Computed values

PBE0-D3(BJ)//ωB97X-D3(BJ) predicts that gaseous WI2 (name: tungsten diiodide) (remark: not checked against measurements; probably a little low, as the bonds to iodine come out too short) has an electron affinity (vertical) of 1.93 eV and an anion VDE of 2.34 eV.